Calculated properties

PBEsol on HSE06 geometries run on monoclinic HfO2 in P21/c, Hf-site Ti neighboring O-site C, charge +1, spin 1/2, on the O site with 3 Hf at a mean 2.08 Å, about C1 symmetry, nucleus: Hf with 7 O at 2.02 to 2.34 Å, 3.12 Å from the atom with the most spin (remark: hardly checked against measurements for such a metal; this charge is never the stable one; the isotropic part lacks core polarization) finished: A_iso(¹⁷⁷Hf) = 19.9 MHz, dipolar ¹⁷⁷Hf hyperfine coupling constant T (A∥ = a_iso + 2T) = 2.43 MHz